DFT results

crystal, system, theory, remark, result
a-Al2O3 (7.2 OH/nm²), "reaction O-H* + MoF6 → O-MoF5* + HF at a full inhibitor layer of bis(dimethylamino)dimethylsilane (bound by SiMe2(NMe2)2 + H* → SiC4H12N* + C2H7N; 1.8 per nm²), less one molecule per cell,, 1.11 nm² cell, gas at 10 Pa", transition-state theory on r2SCAN+rVV10, not checked against measurements; one patch of a glass that a learned potential made; the slab has a lower form; with estimated vibrations, "activation energy for reaction out of the adsorbed state from the Arrhenius equation at 400 °C 0.52 eV; log10 A (s⁻¹), reaction from the adsorbed state, 400 °C 13.2; log10 of the first-order rate constant for reaction of the adsorbed species, in s⁻¹, at 400 °C 9.3; log10 of the reverse rate constant in s⁻¹ at 400 °C 5.1; log10 of the reaction probability per impingement at T = 400 °C -0.1"
reaction Pt(C2H4)(CO)3(g) + e⁻ → Pt(CO)3(g) + C2H4⁺(g) + 2e⁻, -, PBE0-D3(BJ)//ωB97X-D3(BJ), not checked against measurements, thermochemical reaction threshold ΔE(0 K) 10.62 eV
(100) LiF surface, "reaction Li* + CH3CN(g) → Li(CH3CN)* at a top Li atom (originally bonded to 5 F), 1.18 nm² cell", HSE06-D3(BJ)//r2SCAN+rVV10, not checked against measurements, reaction energy of ligand uptake -0.41 eV
"one O2 molecule on free-standing monolayer 1H-WSe2 with two Se vacancies, one in each face and as close as they can be", dissociated and chemisorbed, HSE06-D3(BJ) on r2SCAN+rVV10 geometries, "one such state, which may not be the lowest", "calculated electronic bandgap at the Gamma point (periodic sheet, 79 atoms) 1.99 eV"